Computed values

At the RPA@PBEsol//r2SCAN+rVV10 level, the reaction HCl(g) → HCl(surface, split or whole) on initially clean wurtzite ZnO(10-10) surface after adsorption of 0.7 HCl molecules per nm² (1.34 nm^2 surface supercell) (remark: not checked against measurements) shows a mean differential reaction energy over the range from zero to this coverage of -2.01 eV.